First-principles data

* NaCrPO4 [Fdd2, orthorhombic]: r2SCAN+U density 3.52 g/cm3, signed distance to the hull of all other phases (positive above) 43 meV atom⁻¹